Computed values

Crystal  System  Functional  Remark  Result
low-density amorphous InGaZnO4 (4.75 g/cm³)  O atom (bonded to 2 In and 2 Zn; 3.69 Å from the defect) at an O vacancy holding one H (charge +1; as H on metal; the missing O was bonded to 2 In and 1 Ga; nearest metals Ga at 1.9 Å, In at 2.4 Å, In at 2.9 Å, Zn at 3.3 Å and Zn at 4.0 Å)  LAK on r2SCAN geometries  such values missed their lab check; a learned potential made the glass  ¹⁷O C_Q -2.39 MHz
W5 cluster adsorbed on monolayer MoTe2  lowest-lying isomer found, unreacted with the support  GGA-PBEsol  the same calculation in r2SCAN+rVV10 missed its lab check; rests on an intact structure that is metastable against reacting with the surface  fragmentation energy, N → 3 + 2 atoms, both fragments adsorbed 6.33 eV